Computed values

When Y2Nb4Al3C3 (C2/c) is calculated with DFT-r2SCAN, the mean Bader basin volume V_Bader of Y is 15.1 Å³, the mean Bader basin volume V_Bader of Nb is 15.2 Å³, the mean Bader basin volume V_Bader of Al is 21.7 Å³ and the mean Bader basin volume V_Bader of C is 12.9 Å³.
When Pd2CuAu3In3 (P-62m) is calculated with DFT-r2SCAN, the mean Bader basin volume V_Bader of Pd is 17.7 Å³, the mean Bader basin volume V_Bader of Cu is 11.7 Å³, the mean Bader basin volume V_Bader of Au is 20.3 Å³ and the mean Bader basin volume V_Bader of In is 16.2 Å³.
When Rh5Ga2Al (Pbam) is calculated with DFT-r2SCAN, the mean Bader basin volume V_Bader of Rh is 16.6 Å³, the mean Bader basin volume V_Bader of Ga is 10.7 Å³ and the mean Bader basin volume V_Bader of Al is 4.9 Å³.
We ran DFT-r2SCAN on Sr2RhHfO6 (C2/m) and found that its mean Bader basin volume V_Bader of Sr is 16.0 Å³, its mean Bader basin volume V_Bader of Rh is 10.5 Å³, its mean Bader basin volume V_Bader of Hf is 9.6 Å³ and its mean Bader basin volume V_Bader of O is 12.7 Å³.
We ran DFT-r2SCAN on La2Co2Al2C (C2/m) and found that its mean Bader basin volume V_Bader of La is 22.8 Å³, its mean Bader basin volume V_Bader of Co is 21.1 Å³, its mean Bader basin volume V_Bader of Al is 16.1 Å³ and its mean Bader basin volume V_Bader of C is 13.3 Å³.
We ran DFT-r2SCAN on Sr2RhAg (P21/m) and found that its mean Bader basin volume V_Bader of Sr is 21.6 Å³, its mean Bader basin volume V_Bader of Rh is 35.9 Å³ and its mean Bader basin volume V_Bader of Ag is 33.1 Å³.
When NaSi2P3 (C2) is calculated with DFT-r2SCAN, the mean Bader basin volume V_Bader of Na is 10.5 Å³, the mean Bader basin volume V_Bader of Si is 8.8 Å³ and the mean Bader basin volume V_Bader of P is 32.3 Å³.
When LaYCo2 (Pmc21) is calculated with DFT-r2SCAN, the mean Bader basin volume V_Bader of La is 25.8 Å³, the mean Bader basin volume V_Bader of Y is 19.0 Å³ and the mean Bader basin volume V_Bader of Co is 23.8 Å³.
We ran r2SCAN+rVV10 on Rb3Ce2AcS6 (C2/m) and found that its mean Bader basin volume V_Bader of Rb is 28.6 Å³, its mean Bader basin volume V_Bader of Ce is 20.9 Å³, its mean Bader basin volume V_Bader of Ac is 25.1 Å³ and its mean Bader basin volume V_Bader of S is 35.7 Å³.
We ran DFT-r2SCAN on Sr2Ir3CuGe4 (P-4m2) and found that its mean Bader basin volume V_Bader of Sr is 17.1 Å³, its mean Bader basin volume V_Bader of Ir is 24.2 Å³, its mean Bader basin volume V_Bader of Cu is 14.9 Å³ and its mean Bader basin volume V_Bader of Ge is 16.7 Å³.
When MgCu4Zn8 (I4/m) is calculated with DFT-r2SCAN, the mean Bader basin volume V_Bader of Mg is 5.7 Å³, the mean Bader basin volume V_Bader of Cu is 15.1 Å³ and the mean Bader basin volume V_Bader of Zn is 13.6 Å³.
We ran DFT-r2SCAN on CaPt (P63/mmc) and found that its mean Bader basin volume V_Bader of Ca is 14.2 Å³ and its mean Bader basin volume V_Bader of Pt is 34.0 Å³.
We ran DFT-r2SCAN on ZrOS (P213) and found that its mean Bader basin volume V_Bader of Zr is 11.2 Å³, its mean Bader basin volume V_Bader of O is 12.1 Å³ and its mean Bader basin volume V_Bader of S is 23.5 Å³.
We ran r2SCAN+rVV10 on Y8Sn3GeTe4 (R-3m) and found that its mean Bader basin volume V_Bader of Y is 17.1 Å³, its mean Bader basin volume V_Bader of Sn is 41.7 Å³, its mean Bader basin volume V_Bader of Ge is 37.4 Å³ and its mean Bader basin volume V_Bader of Te is 42.0 Å³.
We ran DFT-r2SCAN on Mg5Au4In (P4/mmm) and found that its mean Bader basin volume V_Bader of Mg is 6.0 Å³, its mean Bader basin volume V_Bader of Au is 30.3 Å³ and its mean Bader basin volume V_Bader of In is 34.5 Å³.
When MgIrPdIn (F-43m) is calculated with DFT-r2SCAN, the mean Bader basin volume V_Bader of Mg is 5.2 Å³, the mean Bader basin volume V_Bader of Ir is 24.5 Å³, the mean Bader basin volume V_Bader of Pd is 19.6 Å³ and the mean Bader basin volume V_Bader of In is 15.2 Å³.
We ran r2SCAN+rVV10 on C4H2CuN2O2 (C2/c) and found that its mean Bader basin volume V_Bader of Cu is 11.0 Å³, its mean Bader basin volume V_Bader of C is 9.4 Å³, its mean Bader basin volume V_Bader of O is 14.7 Å³, its mean Bader basin volume V_Bader of N is 11.2 Å³ and its mean Bader basin volume V_Bader of H is 5.9 Å³.
When Na3DyI6 (C2) is calculated with r2SCAN+rVV10, the mean Bader basin volume V_Bader of Na is 10.0 Å³, the mean Bader basin volume V_Bader of Dy is 17.2 Å³ and the mean Bader basin volume V_Bader of I is 53.6 Å³.
When Zr2CuN (Cmcm) is calculated with DFT-r2SCAN, the mean Bader basin volume V_Bader of Zr is 14.4 Å³, the mean Bader basin volume V_Bader of Cu is 18.9 Å³ and the mean Bader basin volume V_Bader of N is 12.2 Å³.
We ran DFT-r2SCAN on Hf4CrZn3 (P4/mmm) and found that its mean Bader basin volume V_Bader of Hf is 16.5 Å³, its mean Bader basin volume V_Bader of Cr is 18.2 Å³ and its mean Bader basin volume V_Bader of Zn is 18.8 Å³.
When CuSeO3 (P21/c) is calculated with r2SCAN+U, the mean Bader basin volume V_Bader of Cu is 9.9 Å³, the mean Bader basin volume V_Bader of Se is 16.1 Å³ and the mean Bader basin volume V_Bader of O is 13.8 Å³.
We ran r2SCAN+rVV10 on Ca6N2Te3 (R-3c) and found that its mean Bader basin volume V_Bader of Ca is 14.1 Å³, its mean Bader basin volume V_Bader of N is 20.4 Å³ and its mean Bader basin volume V_Bader of Te is 48.3 Å³.
When AuSeO4 (P-1) is calculated with r2SCAN+rVV10, the mean Bader basin volume V_Bader of Au is 21.8 Å³, the mean Bader basin volume V_Bader of Se is 8.5 Å³ and the mean Bader basin volume V_Bader of O is 15.1 Å³.
We ran r2SCAN+U on TlMgUBr6 (P-31c) and found that its mean Bader basin volume V_Bader of Tl is 34.7 Å³, its mean Bader basin volume V_Bader of Mg is 6.1 Å³, its mean Bader basin volume V_Bader of U is 23.1 Å³ and its mean Bader basin volume V_Bader of Br is 42.1 Å³.
We ran DFT-r2SCAN on Ba4Bi3ZnO12 (Im-3m) and found that its mean Bader basin volume V_Bader of Ba is 23.2 Å³, its mean Bader basin volume V_Bader of Bi is 12.6 Å³, its mean Bader basin volume V_Bader of Zn is 9.2 Å³ and its mean Bader basin volume V_Bader of O is 13.9 Å³.
When Cs2NaTlCl4 (P2/m) is calculated with r2SCAN+rVV10, the mean Bader basin volume V_Bader of Cs is 38.5 Å³, the mean Bader basin volume V_Bader of Na is 10.6 Å³, the mean Bader basin volume V_Bader of Tl is 32.1 Å³ and the mean Bader basin volume V_Bader of Cl is 36.9 Å³.
We ran DFT-r2SCAN on CaIn2F8 (C2/m) and found that its mean Bader basin volume V_Bader of Ca is 12.4 Å³, its mean Bader basin volume V_Bader of In is 10.9 Å³ and its mean Bader basin volume V_Bader of F is 15.6 Å³.
We ran DFT-r2SCAN on La6MnGe2S14 (P3) and found that its mean Bader basin volume V_Bader of La is 20.8 Å³, its mean Bader basin volume V_Bader of Mn is 11.6 Å³, its mean Bader basin volume V_Bader of Ge is 12.1 Å³ and its mean Bader basin volume V_Bader of S is 27.6 Å³.
We ran DFT-r2SCAN on Li4NH (I41/a) and found that its mean Bader basin volume V_Bader of Li is 3.4 Å³, its mean Bader basin volume V_Bader of N is 27.1 Å³ and its mean Bader basin volume V_Bader of H is 16.6 Å³.
We ran DFT-r2SCAN on TiMnRuGa (F-43m) and found that its mean Bader basin volume V_Bader of Ti is 9.8 Å³, its mean Bader basin volume V_Bader of Mn is 12.9 Å³, its mean Bader basin volume V_Bader of Ru is 19.5 Å³ and its mean Bader basin volume V_Bader of Ga is 13.8 Å³.
When Sr2ZnGa (Fm-3m) is calculated with DFT-r2SCAN, the mean Bader basin volume V_Bader of Sr is 21.5 Å³, the mean Bader basin volume V_Bader of Zn is 34.1 Å³ and the mean Bader basin volume V_Bader of Ga is 39.9 Å³.
When Mg4Pt2Cu (R-3m) is calculated with DFT-r2SCAN, the mean Bader basin volume V_Bader of Mg is 6.2 Å³, the mean Bader basin volume V_Bader of Pt is 39.1 Å³ and the mean Bader basin volume V_Bader of Cu is 18.0 Å³.